Calculated properties

ωB97M-V/C-PCM//B3LYP-D4 gives oxidation of the Si-H bond of SiH₂(GeH₃)-H (SiGe cluster model) by H₂O₂(aq) with F⁻(aq) (3 extra waters included explicitly, relative to the preassociated etchant at 1 M, multistep oxidation path) (remark: this method missed its lab check) a Gibbs energy of activation at 25 °C taken as the largest increase from the reactants or any preceding minimum of 122.4 kJ mol⁻¹ and a log10 of the Eyring rate constant per bond (s⁻¹) at 25 °C and 1 M preassociated etchant of -8.6.
DLPNO-CCSD(T)/CBS//B3LYP-D4 plus ωB97M-V/SMD solvation gives In–P bond scission in In(OH)₂(H₂O)-PH₂, a molecular model of InP, via acidic hydrolysis with H₃O⁺ in water (1 extra explicit H2O, etchant concentration 1 mol/L, hydrolytic mechanism) (remark: this method missed its lab check; the metal has fewer neighbors than in many solids, so may react far more easily than its film; the metal may hold too few waters; with so few waters the barrier may be far off; ωB97M-V's barriers on metals are below measured ones) a Gibbs energy of activation at 25 °C taken as the largest increase from the reactants or any preceding minimum of 110.8 kJ mol⁻¹ and a common logarithm of the transition-state theory (TST) rate per bond per second in 1 molar etchant at 25 °C of -6.6.
r²SCAN-D4/SMD//B3LYP-D4 predicts that the titanium silicate model compound Si(OH)₃-OTi(OH)₃ undergoing Si–O cleavage by OH⁻ in aqueous medium (explicit solvation by 3 further H2O, 1 mol dm⁻³ etchant, by an associative mechanism) (remark: this method missed its lab check; the metal has fewer neighbors than in many solids, so may react far more easily than its film; the metal may hold too few waters; forms with a further bridge, which can be much lower, were left out) has a Gibbs energy of activation at 25 °C taken as the largest increase from the reactants or any preceding minimum of 65.6 kJ mol⁻¹ and a common logarithm of the transition-state theory (TST) rate per bond per second in 1 molar etchant at 25 °C of 1.3.
DLPNO-CCSD(T)/CBS//B3LYP-D4 plus ωB97M-V/SMD solvation predicts that Si-N bond scission by aqueous H₃PO₄ in Si(NH₂)₂(OH)-NHSiH₃ (a model cluster for Si3N4) (3 additional explicit H₂O, etchant at 1 mol L⁻¹, alternative pathway (associative) rather than the lowest found) (remark: this method missed its lab check; ωB97M-V's Si-N barriers are far below those from measured etch rates) has a Gibbs energy of activation at 25 °C taken as the largest increase from the reactants or any preceding minimum of 61.5 kJ mol⁻¹.
LC-ωPBE-D3(BJ)/SMD//B3LYP-D4 gives Si–Ge bond cleavage in SiH(GeH₃)₂-GeH₃ (a cluster model of SiGe) by NH₂O⁻ in aqueous solution (explicit solvation by 3 further H2O, 1 mol dm⁻³ etchant, by an associative mechanism) (remark: this method missed its lab check; ωB97M-V's barriers for Ge and SiGe are far above those from measured etch rates) a Gibbs energy of activation at 25 °C taken as the largest increase from the reactants or any preceding minimum of 77.9 kJ mol⁻¹ and a common logarithm of the transition-state theory (TST) rate per bond per second in 1 molar etchant at 25 °C of -0.8.
LC-ωPBE-D3(BJ)/SMD//B3LYP-D4 predicts that the Si(SiH₃)₂F-SiH₃ silicon model cluster with its Si-Si bond oxidized by CH3C(O)OOH + HF in aqueous solution (3 extra waters included explicitly, relative to the preassociated etchant at 1 M, multistep oxidation path) (remark: this method missed its lab check) has a Gibbs energy of activation at 25 °C taken as the largest increase from the reactants or any preceding minimum of 99.7 kJ mol⁻¹ and a log10 of the Eyring rate constant per bond (s⁻¹) at 25 °C and 1 M preassociated etchant of -4.7.
ωB97M-V/SMD//B3LYP-D4 predicts that the oxidation of the Ge-Ge bond in the Ge(OH)₃-GeH₃ cluster (a model for germanium) by H₂O₂ in the presence of HCl in aqueous medium (3 extra waters included explicitly, relative to the preassociated etchant at 1 M, multistep oxidation path) (remark: this method missed its lab check; a lower path may exist; ωB97M-V's barriers for Ge and SiGe are far above those from measured etch rates) has a Gibbs energy of activation at 25 °C taken as the largest increase from the reactants or any preceding minimum of 110.4 kJ mol⁻¹ and a log10 of the Eyring rate constant per bond (s⁻¹) at 25 °C and 1 M preassociated etchant of -6.6.
ωB97M-V/C-PCM//B3LYP-D4 predicts that the SiF₃–SbH₂ cluster model of Sb-doped silicon with its Si–Sb bond cleaved by HF₂⁻ in aqueous solution (explicit solvation by 3 further H2O, 1 mol dm⁻³ etchant, by an associative mechanism) (remark: this method missed its lab check) has a Gibbs energy of activation at 25 °C taken as the largest increase from the reactants or any preceding minimum of 28.2 kJ mol⁻¹ and a common logarithm of the transition-state theory (TST) rate per bond per second in 1 molar etchant at 25 °C of 7.8.
PBE0-D3(BJ)/SMD//B3LYP-D4 predicts that the aqueous cleavage of the Sn-O bond of Sn(OH)3-OZn(OH)(H2O)2 (a cluster model of an oxide of In, Ga, Zn or Sn, such as IGZO or ITO) by oxalic acid (with 3 extra explicit water molecules and 1 M etchant, route where the new group first attaches to the metal) (remark: this method missed its lab check; the metal has fewer neighbors than in many solids, so may react far more easily than its film; the metal may hold too few waters; ωB97M-V's barriers on metals are below measured ones; forms with a further bridge, which can be much lower, were left out) has a Gibbs energy of activation at 25 °C taken as the largest increase from the reactants or any preceding minimum of 84.7 kJ mol⁻¹ and a common logarithm of the transition-state theory (TST) rate per bond per second in 1 molar etchant at 25 °C of -2.0.
ωB97M-V/C-PCM//B3LYP-D4 gives Ti–O bond cleavage in TiF₃-OTi(OH)₃ (a cluster model of TiO₂) by HF₂⁻ in aqueous solution (with 3 extra explicit water molecules and 1 M etchant, route where the new group first attaches to the metal) (remark: this method missed its lab check; the metal has fewer neighbors than in many solids, so may react far more easily than its film; the metal may hold too few waters; ωB97M-V's barriers on metals are below measured ones; forms with a further bridge, which can be much lower, were left out) a Gibbs energy of activation at 25 °C taken as the largest increase from the reactants or any preceding minimum of 69.4 kJ mol⁻¹ and a common logarithm of the transition-state theory (TST) rate per bond per second in 1 molar etchant at 25 °C of 0.6.
DLPNO-CCSD(T)/CBS//B3LYP-D4 plus ωB97M-V/SMD solvation gives silicon–hydrogen bond cleavage by the OH⁻ ion in water for silicon modeled as a SiH(SiH₃)(OH)-H cluster (3 additional explicit H₂O, etchant at 1 mol L⁻¹, alternative pathway (associative) rather than the lowest found) (remark: this method missed its lab check) a Gibbs energy of activation at 25 °C taken as the largest increase from the reactants or any preceding minimum of 63.6 kJ mol⁻¹.
DLPNO-CCSD(T)/CBS//B3LYP-D4 plus ωB97M-V/SMD solvation predicts that H₃O⁺-mediated Si–O bond hydrolysis in Si(CH₃)₂(OH)–OH (low-k SiCOH cluster model) in aqueous solution (explicit solvation by 3 further H2O, 1 mol dm⁻³ etchant, by an associative mechanism) (remark: this method missed its lab check; probably too high, as the hydronium must stay beside the bond) has a Gibbs energy of activation at 25 °C taken as the largest increase from the reactants or any preceding minimum of 79.8 kJ mol⁻¹ and a common logarithm of the transition-state theory (TST) rate per bond per second in 1 molar etchant at 25 °C of -1.2.
PBE0-D3(BJ)/SMD//B3LYP-D4 predicts that HO₂⁻ cleavage of the Si–N bond in Si(NHSiH₃)(NH₂)₂–NHSiH₃ (Si3N4 cluster model) in aqueous solution, without O–O bond scission (3 additional explicit H₂O, etchant at 1 mol L⁻¹, alternative pathway (associative) rather than the lowest found) (remark: this method missed its lab check; ωB97M-V's Si-N barriers are far below those from measured etch rates) has a Gibbs energy of activation at 25 °C taken as the largest increase from the reactants or any preceding minimum of 60.1 kJ mol⁻¹.
LC-ωPBE-D3(BJ)/SMD//B3LYP-D4 predicts that the aqueous cleavage of the Si-P bond of Si(OH)3-PH2 (a cluster model of phosphorus-doped silicon) by F⁻ (explicit solvation by 3 further H2O, 1 mol dm⁻³ etchant, by an associative mechanism) (remark: this method missed its lab check) has a Gibbs energy of activation at 25 °C taken as the largest increase from the reactants or any preceding minimum of 48.2 kJ mol⁻¹ and a common logarithm of the transition-state theory (TST) rate per bond per second in 1 molar etchant at 25 °C of 4.3.
ωB97M-V/C-PCM//B3LYP-D4 predicts that the Si-N hydrolysis reaction, assisted by H₂PO₄⁻, in aqueous etching of silicon nitride (modeled as a Si(NH₂)₃-N(SiH₃)₂ cluster) (explicit solvation by 3 further H2O, 1 mol dm⁻³ etchant, by an associative mechanism) (remark: this method missed its lab check; another of the molecules may react from a side branch more easily; a lower path may exist; ωB97M-V's Si-N barriers are far below those from measured etch rates) has a Gibbs energy of activation at 25 °C taken as the largest increase from the reactants or any preceding minimum of 76.6 kJ mol⁻¹ and a common logarithm of the transition-state theory (TST) rate per bond per second in 1 molar etchant at 25 °C of -0.6.
r²SCAN-D4/SMD//B3LYP-D4 gives the aqueous cleavage of the Ge-Ge bond of Ge(OGeH3)2(GeH3)-GeH3 (a cluster model of germanium under its native oxide) by water (pure water, 3 explicit water molecules added, via the associative pathway) (remark: this method missed its lab check; ωB97M-V's barriers for Ge and SiGe are far above those from measured etch rates) a Gibbs energy of activation at 25 °C taken as the largest increase from the reactants or any preceding minimum of 126.0 kJ mol⁻¹ and a per-bond log10 TST rate (rate in s⁻¹) in water alone at T = 25 °C of -9.3.
PBE0-D3(BJ)/SMD//B3LYP-D4 predicts that Ga-As bond breaking by HF(aq) in GaAs modeled as a Ga(OH)₂(H₂O)-AsH₂ cluster (no additional explicit waters, 1 M etchant, path with the incoming group binding the metal first) (remark: this method missed its lab check; the metal has fewer neighbors than in many solids, so may react far more easily than its film; the metal may hold too few waters; ωB97M-V's barriers on metals are below measured ones) has a Gibbs energy of activation at 25 °C taken as the largest increase from the reactants or any preceding minimum of 77.5 kJ mol⁻¹ and a common logarithm of the transition-state theory (TST) rate per bond per second in 1 molar etchant at 25 °C of -0.8.
r²SCAN-D4/SMD//B3LYP-D4 gives the aqueous cleavage of the Si-Ge bond of Si(OH)2F-GeH3 (a cluster model of SiGe) by HF (3 further explicit waters, etchant at 1 mol/L, associative path) (remark: this method missed its lab check; ωB97M-V's barriers for Ge and SiGe are far above those from measured etch rates) a Gibbs energy of activation at 25 °C taken as the largest increase from the reactants or any preceding minimum of 56.2 kJ mol⁻¹ and a common logarithm of the transition-state theory (TST) rate per bond per second in 1 molar etchant at 25 °C of 3.0.
PBE0-D3(BJ)/SMD//B3LYP-D4 gives Ge–O bond cleavage in Ge(OH)-OGeOH (a cluster model of GeO) by HF₂⁻ in aqueous solution (explicit solvation by 3 further H2O, 1 mol dm⁻³ etchant, by an associative mechanism) (remark: this method missed its lab check) an activation free energy at 25 °C (largest rise from the reactants or any earlier minimum, on or off the pathway) of 54.4 kJ mol⁻¹ and a common logarithm of the transition-state theory (TST) rate per bond per second in 1 molar etchant at 25 °C of 3.3.
PBE0-D3(BJ)/SMD//B3LYP-D4 gives the H₂F₃⁻-induced splitting of the Si–N bond of the water-solvated silicon nitride cluster Si(NHSiH₃)(NH₂)₂-NHSiH₃ (explicit solvation by 3 further H2O, 1 mol dm⁻³ etchant, by an associative mechanism) (remark: this method missed its lab check; probably overstates the barrier, as another protonated group would leave first; ωB97M-V's Si-N barriers are far below those from measured etch rates) a Gibbs energy of activation at 25 °C taken as the largest increase from the reactants or any preceding minimum of 46.5 kJ mol⁻¹ and a common logarithm of the transition-state theory (TST) rate per bond per second in 1 molar etchant at 25 °C of 4.6.
ωB97M-V/SMD//B3LYP-D4 gives the acid hydrolysis reaction of Si(OH)₃-OTi(OH)₃ with H₃O⁺ (aqueous Si–O cleavage, Ti silicate cluster model) (explicit solvation by 3 further H2O, 1 mol dm⁻³ etchant, by an associative mechanism) (remark: this method missed its lab check; the metal has fewer neighbors than in many solids, so may react far more easily than its film; the metal may hold too few waters; forms with a further bridge, which can be much lower, were left out) a Gibbs energy of activation at 25 °C taken as the largest increase from the reactants or any preceding minimum of 53.6 kJ mol⁻¹ and a common logarithm of the transition-state theory (TST) rate per bond per second in 1 molar etchant at 25 °C of 3.4.
PBE0-D3(BJ)/SMD//B3LYP-D4 predicts that the oxidative attack of H₂O₂ on the Ga–P bond of the Ga(OH)₂(H₂O)–PH₂ cluster model of GaP in water (stepwise oxidative pathway, 1 M etchant, 2 added explicit waters) (remark: this method missed its lab check; the metal has fewer neighbors than in many solids, so may react far more easily than its film; the metal may hold too few waters; ωB97M-V's barriers on metals are below measured ones) has a Gibbs energy of activation at 25 °C taken as the largest increase from the reactants or any preceding minimum of 82.0 kJ mol⁻¹ and a common logarithm of the transition-state theory (TST) rate per bond per second in 1 molar etchant at 25 °C of -1.6.
r²SCAN-D4/SMD//B3LYP-D4 gives the aqueous cleavage of the Si-Ge bond of Si(OH)2-Ge on an edge of a ten-atom cage cut from silicon and capped with H, as on a (100) face, with Si elsewhere (a cluster model of SiGe) by water (pure water, 3 explicit water molecules added, via the associative pathway) (remark: this method missed its lab check; ωB97M-V's barriers for Ge and SiGe are far above those from measured etch rates) a Gibbs energy of activation at 25 °C taken as the largest increase from the reactants or any preceding minimum of 46.9 kJ mol⁻¹ and a per-bond log10 TST rate (rate in s⁻¹) in water alone at T = 25 °C of 4.6.
ωB97M-V/C-PCM//B3LYP-D4 gives the oxidative attack of H₂O₂ on the In–P bond of the In(OH)₂(H₂O)–PH₂ cluster model of InP in water (1 further explicit water, etchant at 1 mol/L, an alternative to the lowest path found, multistep oxidation) (remark: this method missed its lab check; probably too high, as this functional overestimates saddles with a long O-O bond; the metal has fewer neighbors than in many solids, so may react far more easily than its film; the metal may hold too few waters; ωB97M-V's barriers on metals are below measured ones) a Gibbs energy of activation at 25 °C taken as the largest increase from the reactants or any preceding minimum of 132.5 kJ mol⁻¹.